{"compound": "L10 AuCu", "space_group": "P4/mmm, #123", "system": "tin dopant on a gold site, 1 out of 16", "method": "PET-OMat-S (machine-learned potential)", "energy of substitution [eV]": 0.25}